GaAl4P2As3 in #119 | PBEsol | ΔHf: -0.5 eV per atom
MgAl3 in #139, keeping the VAl3 lattice | AM05 | density of states N(E) averaged over approximately EF ± 0.2 eV: 0.343 states/eV per atom | avg. Fermi velocity vF: 12.73 10⁵ m/s
Zn2CdHgS3Se in Amm2, +0.75% biaxial strain in the (100) plane | HSE06 | atomic volume: 24 Å³/atom
WAlO4 in C2/m, -0.5% biaxial strain in the (010) plane | PBEsol | strain energy: 0.771 meV per atom | ⟨σ∥⟩ (tension positive): -2.506 GPa